formula; system; functional; remark; E_B(As 3d5/2) (adsorbate-free surface E_vac = 0, calibrated to one experimental line) [eV]
pristine GaAs(110); "surface As atom (bonded to 3 Ga, and to Ga of the adsorbate; 0.2 Å below the adsorbate-free surface's top heavy atom; one of 2 alike) beside reacted GaEt3 (split into C4H10Ga (on As) and C2H5 (on Ga)), θ = 0.74 nm⁻²"; r2SCAN ΔSCF on r2SCAN+rVV10 geometries; "its lab check passed, but had no case like this; its calibration, in a metal, may not carry over; other products may be lower"; 45.67